{"compound": "Ti4ZnPbC2", "space_group": "P-6m2", "system": "-1% uniaxial strain along [11-20]", "method": "MACE-MPA-0 (machine-learned potential)", "V/N [Å3/atom]": 14.7}
{"compound": "Al4Se3S", "space_group": "P3m1", "method": "r²SCAN+D3(BJ)", "V/N [Å3/atom]": 24.1}